First-principles data

Mg2SnGeN4 (Pc) by PBEsol -> conduction-band effective mass 0.18 m_0
Co2 Ni1 Si6 (Immm, #71) by PBE -> enthalpy of formation -0.46 eV per atom
Mn2B (I4/mcm), (101) surface, 6.4 Å film by r2SCAN (remark: doubtful) -> electronic DOS in a window of about ±0.2 eV centered on the Fermi energy 1.217 states/eV per atom
alpha-quartz silicon(IV) oxide(0001), 7.3 Å thick layer by r2SCAN -> electron affinity χ 4.45 eV; vs experiment: SiO2 (amorphous): electron affinity = 0.9 eV (298 K)